{"compound": "Ti₄V₃C₂N₅", "space_group": "P-1, #2", "system": "neutral Ti-site vacancy (site 1 of 2), 28 atoms per supercell, pure elements as reference", "method": "r²SCAN", "energy of formation [eV]": 3.8}
{"compound": "AcFBrI", "space_group": "R3m, #160", "system": "freestanding sheet, layer number N = 1", "method": "rVV10", "remark": "doubtful", "IP [eV]": 6.7}
{"compound": "VNi₂Zn", "space_group": "P4/mmm, #123", "system": "substitutional Hg impurity at the Zn site, sublattice concentration 1/8", "method": "r²SCAN", "energy of substitution [eV]": 1.5}
{"compound": "SbAlTe₃", "space_group": "P-1, #2", "system": "(100) face, 8.1 Å slab", "method": "WC", "E_vac − E_CBM [eV]": 4.1}
{"compound": "4H-carborundum", "system": "substitutional As impurity at the C site (site 2 of 2), As doping level: 6.25%", "method": "r²SCAN", "lattice parameter along the a axis [Å]": 3.123, "unit-cell parameter c [Å]": 10.24, "⟨d⟩ from the doped site to its 4 NNs [Å]": 2.222, "ΔV/V (per-atom volumes) [%]": 4.712}
{"compound": "Ba₃Pb₅Si₄O₁₆", "space_group": "Pm, #6", "method": "MACE-MPA-0 (machine-learned potential)", "remark": "doubtful: the cell and its end members may not have kept one structure", "formation energy referenced to the Pnma phases of Ba₂SiO₄ and Pb₂SiO₄ [meV atom⁻¹]": -12.79}
{"compound": "Zn₂Ga₃AlIn₂", "space_group": "C2/m, #12", "method": "r²SCAN", "DOS near E_F (about ±0.4 eV) [states/eV per atom]": 0.333}
{"compound": "NiTa₂O₆ (nickel tantalate)", "space_group": "P4₂/mnm, #136", "system": "(001) face, 4.5 Å slab", "method": "HSEsol", "remark": "doubtful: it includes the strain energy of another functional's geometry", "surface energy [J/m2]": 3.2}
{"compound": "Cu₂I₄BrCl", "space_group": "Pm, #6", "method": "GGA-PBEsol", "enthalpy of formation [eV/atom]": -0.4}
{"compound": "SrWO₄ (strontium tungsten oxide)", "space_group": "Cmc2₁, #36", "system": "(110) face, 7.5 Å slab", "method": "BEEF-vdW", "calculated band gap [eV]": 3.4}
{"compound": "Hf₂TaRu", "space_group": "P4/mmm, #123", "system": "substitutional Zr impurity at the Hf site, sublattice concentration 1/16", "method": "r2SCAN+SOC", "remark": "doubtful: it includes the strain energy of another functional's geometry", "energy of substitution [eV]": 0.2}
{"compound": "K₂AcBiSe₄", "space_group": "P2/m, #10", "system": "neutral Cu interstitial, 32 atoms per supercell, pure elements as reference", "method": "PET-OMat-S (machine-learned potential)", "energy of formation [eV]": 0.8}
{"compound": "Ti₅Ga₃", "space_group": "I4/mcm, #140", "system": "(101) face, 8.9 Å slab", "method": "HSE", "DOS near E_F (about ±0.2 eV) [states/eV per atom]": 0.380, "DOS spin polarization near E_F [%]": 6.20, "largest local magnetic moment (spin contribution) [Bohr magnetons]": 1.332}
{"compound": "YLuN₂", "space_group": "P-3m1, #164", "system": "substitutional S impurity at the N site (next to 6 Y), S doping level: 5.56%", "method": "r²SCAN", "lattice parameter along the a axis [Å]": 3.435, "unit-cell parameter c [Å]": 16.85, "⟨d⟩ from the doped site to its 6 NNs [Å]": 2.616, "ΔV/V (per-atom volumes) [%]": 2.228}
{"compound": "VMo6", "space_group": "R-3m", "system": "(0001) surface, 6.3 Å film", "method": "HISS", "work function φ [eV]": 3.9}
{"compound": "Y4ZnN3", "space_group": "P63/mmc", "method": "r2SCAN+rVV10", "DOS near E_F (about ±0.4 eV) [states/eV per atom]": 0.393}